Computed values

(010) In₃AuSr₂ surface (Cm), 4.9 Å film; GGA-PBEsol; density of states within about 0.2 eV of the Fermi energy 0.783 states/eV per atom
(100) AlRh₂Mg₂ surface (P4/mbm), 9.4 Å film; HSE06 hybrid DFT; density of states within about 0.2 eV of the Fermi energy 0.315 states/eV per atom
IrPtGe2 (P21/m), (001) surface, 18.6 Å film; r2SCAN+SOC; density of states within about 0.2 eV of the Fermi energy 0.283 states/eV per atom
(100) AgMgSr₆ surface (I4/mmm), 5.7 Å film; GGA-PBEsol (remark: doubtful); density of states within about 0.2 eV of the Fermi energy 1.150 states/eV per atom
(0001) AlCu₃ surface (P6₃/mmc), 8.4 Å film; HSE06 hybrid DFT (remark: doubtful); density of states within about 0.2 eV of the Fermi energy 0.284 states/eV per atom
(100) Fe₄Mn₃ surface (C2/m), 8.0 Å film; DFT-LDA; density of states within about 0.2 eV of the Fermi energy 1.362 states/eV per atom; spin polarization near E_F 31.26 %; maximum atom-resolved spin moment 2.537 Bohr magnetons
(010) Ti₂FeSi₂ surface (C2/m), 7.5 Å film; mBEEF; density of states within about 0.2 eV of the Fermi energy 0.603 states/eV per atom; spin polarization near E_F -4.35 %; maximum atom-resolved spin moment 2.344 Bohr magnetons
(11-20) Hf₄C₂AsSe surface (P-6m2), 5.1 Å film; GGA-PBEsol; density of states within about 0.2 eV of the Fermi energy 0.599 states/eV per atom
VB2, (10-11) film, about 8 Å thick; HSE06 hybrid DFT; density of states within about 0.2 eV of the Fermi energy 0.176 states/eV per atom
(100) AgW₆ surface (C2/m), 9.4 Å film; GGA-PBEsol; density of states within about 0.2 eV of the Fermi energy 0.751 states/eV per atom
(101) ThAsS surface (P4/nmm), 7.2 Å film; GGA-PBEsol; density of states within about 0.2 eV of the Fermi energy 0.614 states/eV per atom
InCaN, thin film exposing the (100) face, about 11 Å thick (on the ordered crystal's own axes); SCAN+rVV10; density of states within about 0.2 eV of the Fermi energy 0.139 states/eV per atom
RuAl8, (100) film, about 13 Å thick ({110} on the underlying cubic axes), with Ga for the outermost Al; HISS; density of states within about 0.2 eV of the Fermi energy 0.363 states/eV per atom
CaPdAlSi2 (I-4m2), (100) surface, 4.1 Å film; N12; density of states within about 0.2 eV of the Fermi energy 0.225 states/eV per atom
Mg3Sc3Pd2Au, (10-10) film, about 12 Å thick (on the ordered crystal's own axes); vdW-DF-cx; density of states within about 0.2 eV of the Fermi energy 0.876 states/eV per atom
(010) Au₂Y₃Ge₄ surface (C2/m), 6.6 Å film; GGA-PBEsol; density of states within about 0.2 eV of the Fermi energy 0.571 states/eV per atom